{"compound": "InGaZnO4 (amorphous, low density, 5.53 g/cm³)", "system": "O atom (of a hydroxyl; neighbours In at 2.08 Å (which has 4 O), In at 2.15 Å (5 O); H at 0.981 Å; 0.98 Å from the defect) at an O vacancy holding two H (charge +2; as one H on metal and a hydroxyl; the missing O was bonded to 4 In; nearest metals In at 2.3 Å, In at 2.3 Å, In at 2.3 Å, In at 2.6 Å and Ga at 3.6 Å)", "method": "r2SCAN", "remark": "not checked against measurements; a learned potential made the glass; without the cell's charged background, about 0.2 eV higher per unit of positive charge; with the core hole its sign may differ", "initial-state O 1s binding-energy shift (relative to its element's mean in the defect-free film) [eV]": 0.53, "initial-state O 1s binding-energy shift (relative to the same atom without the defect) [eV]": 1.31}